Calculations on MgHf₄N₅ (I4/m, tetragonal) with r2SCAN+rVV10 yield a magnetization M of 0.00 Bohr magnetons per atom.

With r2SCAN meta-GGA, we obtain for Ni₂As (P-62m, hexagonal) a magnetization M of 0.00 Bohr magnetons per atom.

Calculations on RbSr₂₃Zr₄O₃₂ (Cmmm, orthorhombic) with r2SCAN0 (remark: the magnetic order is undecided) yield a magnetization M of 0.02 Bohr magnetons per atom.

With r2SCAN meta-GGA, we obtain for ZnSnNb₂O₈ (P2, monoclinic) a magnetization M of 0.00 Bohr magnetons per atom.

With r2SCAN meta-GGA, we obtain for Ba8Sr23RuO32 (Pmmm) a magnetization M of 0.00 Bohr magnetons per atom.

Calculations on La(CN2)Cl (P21/m) with r2SCAN+rVV10 yield a magnetization M of 0.00 Bohr magnetons per atom.

With r2SCAN meta-GGA, we obtain for Sc6GeS3 (P21/m) a magnetization M of 0.00 Bohr magnetons per atom.

With r2SCAN meta-GGA, we obtain for CdZn₃S₄ (I-42m, tetragonal) a magnetization M of 0.00 Bohr magnetons per atom.

With r2SCAN meta-GGA, we obtain for YCr(BO3)2 (R-3) (remark: the magnetic order is undecided) a magnetization M of 0.00 Bohr magnetons per atom.

With r2SCAN+U, we obtain for CaCo₃V₄O₁₂ (P1, triclinic) (remark: the magnetic order is undecided) a magnetization M of 0.00 Bohr magnetons per atom.

With r2SCAN+rVV10, we obtain for Ti₂V₂C₃ (C2/m, monoclinic) a magnetization M of 0.00 Bohr magnetons per atom.

Calculations on fresnoite-type Rb₂V₃O₈ with r2SCAN+U (remark: the magnetic order is undecided) yield a magnetization M of 0.08 Bohr magnetons per atom.

With r2SCAN meta-GGA, we obtain for Sr₂PtTe (Fm-3m, cubic) a magnetization M of 0.00 Bohr magnetons per atom.

Calculations on BiTa₃O₉ (Pnma, orthorhombic) with r2SCAN meta-GGA yield a magnetization M of 0.00 Bohr magnetons per atom.

Calculations on TiOF (P2₁/c, monoclinic) with r2SCAN meta-GGA (remark: the magnetic order is undecided) yield a magnetization M of 0.33 Bohr magnetons per atom.

Calculations on BaICl (P4/nmm, tetragonal) with r2SCAN+rVV10 yield a magnetization M of 0.00 Bohr magnetons per atom.

Calculations on Bi2Ge2Se5 (P-3m1) with r2SCAN+rVV10 yield a magnetization M of 0.00 Bohr magnetons per atom.

With r2SCAN+U, we obtain for Magnéli phase V₅O₉ a magnetization M of 0.50 Bohr magnetons per atom.

With r2SCAN meta-GGA, we obtain for anglesite (PbSO₄) (Pnma, orthorhombic) a magnetization M of 0.00 Bohr magnetons per atom.

Calculations on Zr₃Ta₃N (Fd-3m, cubic) with r2SCAN meta-GGA yield a magnetization M of 0.00 Bohr magnetons per atom.

Calculations on Sr₃Ir (R-3, rhombohedral) with r2SCAN+rVV10 yield a magnetization M of 0.00 Bohr magnetons per atom.

With DFT (PBEsol), we obtain for TaTe4 (P4/mcc) a magnetization M of 0.00 Bohr magnetons per atom.

Calculations on HgGa₂S₂ (R-3m, rhombohedral) with vdW-DF3-opt2 yield a magnetization M of 0.00 Bohr magnetons per atom.

With r2SCAN meta-GGA, we obtain for Hf4NbN5 (R3m) a magnetization M of 0.00 Bohr magnetons per atom.